First-principles data

When the reaction O-H* + O-AlMe(OiPr)* → (O)2Al(OiPr)* + CH4 (later ligand exchange; following O-H* + AlMe2(OiPr) → O-AlMe(OiPr)* + CH4; the grafted Al is bonded to one O and one OH of the surface) on hydroxylated α-cristobalite SiO2(101) (single silanols, 4.9 OH/nm²) (slab area 1.63 nm² per cell) is calculated with r²SCAN+rVV10, the position of the slab's highest filled level on the vacuum scale following the reaction and release of any volatile product is -7.15 eV, the post-reaction slab LUMO (vs. vacuum, any volatile product removed) is -1.36 eV and the outward dipole of the supercell after the reaction and removal of any gaseous by-product, minus that of the pre-reaction surface is 0.02 e Å.